DFT results

Compound  Space group  System  Theory  Remark  Density of states within about 0.2 eV of the Fermi energy [states/eV per atom]
LaScIn  P4/nmm  (100) surface, 9.4 Å film  r2SCAN+SOC  doubtful: the cells may differ in a second way, such as a distortion that only some of them made, so their differences needn't come from the stated change  1.343
HfPd4In3  I4/mmm  (100) surface, 4.6 Å film  r2SCAN meta-GGA  doubtful  0.416
rhombohedral Ti2InN(11-20) surface  R3m, no. 160  9.1 Å slab  HISS  -  0.386
Ti3Te  Pm-3m  -  r2SCAN+SOC  -  1.230
trigonal AuInBi  P3m1, no. 156  -  WC  doubtful  0.401
rhombohedral Sn4Bi2P(10-11) surface  R-3m, no. 166  7.4 Å slab  r2SCAN+rVV10  doubtful  0.429
tetragonal V4Ru4Ni5(1 0 1) surface  I4/m, no. 87  10.4 Å slab  HISS  -  0.491
tetragonal WMo4Si3(1 0 1) surface  I4/mcm, no. 140  4.4 Å slab  MVS  -  0.721